LAK on r2SCAN geometries gives an O atom (bonded to 1 Ga and 2 Zn at 1.83 to 1.92 Å) in am-InGaZnO₄ (quenched, defect-free, sample ID 3) (remark: such values missed their lab check; a learned potential made the glass) an oxygen-17 quadrupolar coupling C_Q of 5.50 MHz.